Computed values

HfSiO4 (hafnium silicate) (I41/amd), Ti-for-Hf substitution, charge -1, spin 1/2, about D2d symmetry, nucleus: Si with 4 O at 1.61 to 1.63 Å, 3.6 Å from the atom with the most spin, mean of 4 alike / DD-PBE0 on HSE06 geometries (remark: the isotropic part lacks core polarization) / isotropic HFCC of ²⁹Si 0.88 MHz / axial component b of the ²⁹Si hyperfine tensor (A∥ = a + 2b) 0.26 MHz
amorphous 5:1:3 indium-gallium-zinc oxide, In atom (bonded to 5 O; 2.70 Å from the defect) at an O vacancy holding two H (charge +2; as one H on metal and a hydroxyl; the missing O was bonded to 2 In and 2 Zn; nearest metals In at 1.9 Å, Zn at 2.1 Å, Zn at 2.2 Å, In at 2.6 Å and Zn at 3.7 Å) / LAK on r²SCAN geometries (remark: such values missed their lab check, which had only other elements; a learned potential made the glass) / indium-115 quadrupolar coupling C_Q 250 MHz
monoclinic HfO2(001) between Ti3AlC(001) electrodes, C atom (bonded to 6 Ti at 2.01 to 2.16 Å; 4.1 Å from the defect's centre; 2.0 Å into the electrode from the electrode's outer plane) at F on C's site (2.1 Å into the electrode from the electrode's outer plane) in a stack / PBEsol ΔSCF on r²SCAN geometries (remark: atoms' shifts narrowly missed their lab check; one small model of the interface; includes a wider rearrangement of the stack; the stack's own moments are left out) / C 1s XPS peak position in binding energy (EF = 0, calibrated to one measured peak) 282.44 eV / ΔBE of C 1s (reference: mean line inside the electrode, defect absent) 0.10 eV / initial-state contribution to the C 1s core-level shift relative to the mean line position inside the electrode without the defect 0.11 eV / final-state shift ΔE_final(C 1s) from the defect-free electrode-interior average -0.01 eV
splitting of surface-bound HCHO into surface-bound HCO and H on the rhodium (111) surface already carrying 1.9 cyclopentadienyl ligands per square nanometer, slab cell with a surface area of 1.57 nm² / r²SCAN+rVV10//rev-vdW-DF2 (remark: the same calculation in rev-vdW-DF2 missed its lab check on clean surfaces' barriers; the slab's lower magnetic state isn't used; the clean surface's cell may differ in width) / transition-state destabilization relative to the clean surface, both energies referenced to the gas (positive = less stable) -0.04 eV
[Zr(C2H4NO2)(OH)(H2O)4]²⁺(aq), pentagonal bipyramidal, singlet, ligand bound by 1 O on N and 1 carbonyl O, protonated at amide N; ligand, in any protonation state: acetohydroxamate / B3LYP-D4/C-PCM with no outer waters / bond length from Zr to the ligand's O on N 2.117 Å / Zr–ligand carbonyl O bond length 2.174 angstrom / Zr–O distance to the hydroxido ligand 1.932 angstrom / shortest bond distance between zirconium and an aqua ligand 2.248 angstrom / longest Zr–OH2 bond length 2.304 angstrom
bare Ru(0001), Ru atom (bonded to 5 O, and to 2 Ru of the surface) of intact adsorbed Ru(acac)3, coverage 0.63 per nm² / RPBE ΔSCF on r²SCAN+rVV10 geometries (remark: its lab check passed, but had no case like this; partly dissociated, with a bond stretched by over 18%; less sure for a transition metal in a compound) / Ru 3d5/2 core-level binding energy (CLBE, Fermi-level reference, aligned to one measured peak) 280.52 eV / Ru 3d5/2 core-level shift with respect to the substrate line 0.52 eV
ordered Sc0.125Al0.875N (Cm), Ir-for-Sc substitution, atomically ordered alloy / DFT-r2SCAN (remark: the spin is unsure) / unpaired electron number in the q = +3 state 1 / unpaired electron number in the q = +2 state 0.0 / unpaired electron number in the q = +1 state 1 / unpaired electron number in the q = 0 state 2 / unpaired electron number in the q = -1 state 3 / unpaired electron number in the q = -2 state 2
Br-adsorbed InP(110) (θ = 5.4 Br/nm², initially adsorbate-free surface), removal of one surface atom as InBr(g), 1.47 nm² slab cell / HSE06//r²SCAN+rVV10 (remark: not checked against measurements; a rebuilt layer, which a real surface needn't reach; an upper bound) / removal energy of the most easily removed site found, with surface species providing any ligands 2.28 eV
α-cristobalite SiO2 (101) with silanol number αOH = 4.9 nm⁻² (single silanols), C atom (in a molecule with no bond to the surface; bonded to 3 H and C) of intact adsorbed Si(nPr)(OMe)3, adsorbed at a surface density of 0.61 × 10¹⁴ per cm² / HSE06 ΔSCF on r²SCAN+rVV10 geometries (remark: its lab check passed, but had no case like this) / C 1s binding energy (referenced to the vacuum level of the adsorbate-free surface, calibrated to one measured line) 291.08 eV
F on O's site in amorphous Ga-Zn oxide (Ga:Zn = 1:1), at an O site originally bonded to Ga at 1.92 Å, Ga at 1.96 Å, Zn at 2.00 Å, Zn at 2.21 Å / HSE06 (relaxed in HSE06) (remark: a learned potential made the glass; not checked against measurements; one site in one model) / Fermi level, counted upwards from the conduction band minimum, at which the ion takes two electrons and parts into a neutral O vacancy and a distant ion (charge +1) 0.39 eV
WN (tungsten mononitride) (Pm-3m), Ca at an interstitial site / DFT-r2SCAN (remark: not checked against measurements) / dissolution energy of Ca, referenced to bulk Ca 0.90 eV
anatase polymorph of TiO2 with 1 Er and 1 Ta incorporated substitutionally at Ti sites for every 16 formula units, stress-free P1 structure, lowest-energy arrangement identified, parent anatase axes, a ≤ b / DFT-PBEsol (remark: not checked against measurements; includes local shifts around the defects) / average Ti polar off-centering along a 0.011 angstrom / average polar shift of Ti in the b direction 0.002 angstrom / average polar displacement of Ti along c 0.000 angstrom
N2H4 adsorbed on the hydroxylated monoclinic HfO2 (001) surface (7.6 bridging OH/nm²), 0.95 intact molecules per nm² / r²SCAN+rVV10 in VASP (remark: not checked against measurements) / energy of adsorption, negative when adsorption is favorable -1.51 eV
beta-silicon nitride (P63/m), Al-for-Si substitution complexed with a Si-on-N antisite, on N bonded to 3 Si at 1.73 Å on average, magnetization 1 μB per cell at charge +1 and 0 μB per cell at charge 0 / DFT-r2SCAN (remark: one charge is never the lowest (negative U); the pair isn't bound at some charges; such barriers missed their lab check, and real ones can be far lower) / Marcus-theory energy barrier to electron capture, initial charge +1 2.12 eV / height of the crossing point above the initial-state minimum in the configuration coordinate diagram, hole capture at q = 0 0.07 eV / Marcus-theory energy barrier to hole capture, initial charge 0 0.02 eV
4H-silicon carbide (P63mc), Ge-for-Si substitution complexed with a vanadium-for-Si substitution, 4H polytype, charge 0, spin 1/2, on the hexagonal site of Si and the quasi-cubic site of Si, about Cs symmetry, nucleus: C with 2 Si at 1.86 Å, 1 Ge at 1.96 Å and 1 V at 1.98 Å, 1.98 Å from the atom with the most spin / r²SCAN on HSE06 geometries (remark: in a test radical the isotropic part was over 25% off the all-electron value) / A_iso(¹³C) -18.0 MHz / anisotropic ¹³C HFC A_aniso (A∥ = A_iso + 2A_aniso) -1.26 MHz
polar orthorhombic (Pca21) HfO2 with Sc on 3.12% of the cation sites and P on 3.12% of the cation sites, stress-free, one Hf30ScPO64 SQS, homogeneous ferroelectric reversal, oxygen shifting across the cation planes via the Pbcm phase / DFT (LDA) (remark: not checked against measurements) / activation barrier for ferroelectric switching 165.3 meV per formula unit / end-point energy difference of the switching path (final minus initial) at fixed dopant arrangement 0.1 meV per formula unit / Psp (half the switching charge along c) 73.7 μC/cm2
Si2CN4 (silicon carbodiimide nitride) (Aea2), Ni at an interstitial site / r²SCAN with HSE06 band edges (remark: a lower state may be missing; less sure for a partly filled d or f shell; a charge may not be stable; the host's gap may be too narrow) / ε(0/1−) − Ev 3.94 eV / Ec − ε(0/1−) 1.83 eV / ε(1−/2−) − Ev 4.07 eV / Ec − ε(1−/2−) 1.70 eV
Al (Fm-3m), free-standing 0.69 nm thick (111) film, 3 atomic layers, with 7.3 N atoms/nm² adsorbed in an ordered layer on the top face, 300 K, current along [1-21] / RPBE on rescaled r²SCAN geometries (remark: not checked against measurements) / ballistic electrical conductance per unit width with a rigid +0.2 eV shift of the Fermi level 7.26 G₀/nm
clean Ge(001)-2×1, strained by −3.0% in its plane, neutral Te atom on Ge's site, 1.20 nm² cell / r²SCAN+rVV10 (remark: this method missed its lab check; its electronic state is in doubt; may include the trapping of the dopant's carrier) / segregation energy from the ninth to the third atomic layer (between the dimer rows), negative if favourable -1.13 eV
surface reaction ZrF4* + AlH2* → AlH2F* + ZrF3* on Al-terminated D0_23-ZrAl3(110) / r²SCAN+rVV10//rev-vdW-DF2 (remark: the same calculation in rev-vdW-DF2 missed its lab check) / activation barrier with respect to the separately adsorbed reactants 0.84 eV
titanium impurity at the CSL Σ9 (221)[1-10] symmetric tilt boundary in fcc iridium, area per solute atom of 0.89 nm² / DFT-PBEsol (remark: only its sign in r2SCAN was checked against measurements) / ΔW_sep per solute atom (Rice-Wang), solute at the most stable site of either fracture surface, negative for embrittlement -0.32 eV
oxidation of the Si–H bond in the silicon cluster model SiH(SiH3)F–H by peracetic acid in water, stepwise oxidation mechanism, 3 additional explicit waters, etchant concentration 1 mol/L / PBE0-D3(BJ)/SMD//B3LYP-D4 (remark: this method missed its lab check) / activation free energy at 25 °C (largest rise from the reactants or any earlier minimum) 69.5 kJ/mol / log10 of the Eyring rate constant per bond (s⁻¹) at 25 °C and 1 M etchant 0.6
electron-induced dipolar dissociation of gaseous WOF4(AsH3) into F⁻ and WOF3(AsH3)⁺ / CCSD(T)//ωB97X-D3(BJ) (remark: not checked against measurements; some of this molecule's thresholds have a large triples correction) / 0 K thermochemical limit for the reaction 9.29 eV
BAs (boron arsenide) (F-43m), germanium on the boron sublattice at the B-core 30° Shockley partial dislocation, Burgers vector 1/6⟨112⟩, line along ⟨110⟩, glide plane (111), core structure: glide set, with its core atoms paired along the line, one defect per 13.5 Å of line / HSE06 on r²SCAN geometries (remark: not checked against measurements) / equilibrium charge state q at the dislocation core for EF = E_VBM + Eg/2 1 e / equilibrium charge state q in the bulk for EF = E_VBM + Eg/2 1 e